* (110) Ru₂HfSc surface (space group P4/mmm), 6.8 Å film: PET-OMAD-S (machine-learned potential) surface energy 2.31 J/m²
* ZrCe₂S₆ (space group P3̄m1), Ce-site La (LaCe), 1 in 8: DFT-PBEsol substitution energy 0.00 eV
* (110) TaRhO₄ surface (space group I4₁md), 9.5 Å film: DFT (LDA) calculated smallest direct gap 0.423 eV
* SnPbTe₂, film, in (110) orientation,, about 10 Å thick ({100} on the underlying cubic axes), with Ge for the outermost Sn: DFT-PBEsol calculated smallest direct gap 0.469 eV
* ZnCdMg₂S₄ (space group Pm): PBE0 calculated widest gap near the Fermi level 4.008 eV, calculated gap between filled and empty levels 4.008 eV
* CoNi3Si8 (space group Cmmm), Ag substituting for Ni (site 1 of 2), 1 in 6: DFT-r2SCAN density of states within about 0.4 eV of the Fermi level 0.232 states/eV per atom
* NbTaK₂O₆ (space group Pm), neutral missing O atom (VO) (site 3 of 5), 30-atom cell, from the pure elements: DFT-PBE (remark: doubtful: it includes the strain energy of another functional's geometry) formation energy 5.26 eV
* TiZr₂SiO₈ (space group I4̄m2): DFT-PBE density 4.499 g/cm³, mean distance to the nearest neighbour 1.797 Å, lattice constant a 6.769 Å, lattice constant c 6.225 Å, mean distance from Zr to its 4 nearest neighbours 2.151 Å